Calculated properties

Si on C's site near the interface of nitrided SiO2 on the polar faces of 4H-SiC, 3.1 Å into the 4H-SiC from interface 2, the C face, (000-1), of 4H-SiC against nitrided SiO2, at a site bonded to 4 Si
functional: HSE06 hybrid DFT
remark: one site in one model; a metastable level; includes a wider rearrangement of the stack; not converged with the cell's size; a broken-symmetry spin state; this method missed its lab check; includes rebonding
E_opt(+3 → +2) above EV of 4H-SiC: 1.22 eV
lattice relaxation energy following the vertical +3 → +2 transition: 0.86 eV
ΔQ = (Σ mi ΔR_i²)^½ between charge states +3 and +2: 6.7 amu^½ Å

C vacancy near the Al₂O₃/4H-SiC(0001) interface, in 4H-SiC, 4.0 Å from Si-face Al₂O₃/4H-SiC(0001) interface 1, site coordinated by 4 Si
functional: HSE06 hybrid DFT
remark: one site in one model; this method missed its lab check
E_opt(0 → -1) above EV of 4H-SiC: 3.34 eV
lattice relaxation energy following the vertical 0 → -1 transition: 0.55 eV
E_opt(-1 → 0) above EV of 4H-SiC: 2.18 eV
lattice relaxation energy following the vertical -1 → 0 transition: 0.61 eV
ΔQ = (Σ mi ΔR_i²)^½ between charge states 0 and -1: 1.7 amu^½ Å